Calculations on Mo6SiAs (space group Pm-3) with r2SCAN-L yield an average volume per atom of 15.0 Å3/atom.
Calculations on tetragonal AgHf2Pd3 (space group No. 99) with GGA-PBEsol yield an average volume per atom of 16.8 Å3/atom.
With LDA, we obtain for hexagonal molybdenum monoarsenide (MoAs) (space group No. 187) an average volume per atom of 15.5 Å3/atom.
With TM, we obtain for tetragonal ordered Mg0.5Zn0.5Te (space group No. 115) (+2.4% strain applied along the [001] axis) an average volume per atom of 30.6 Å3/atom.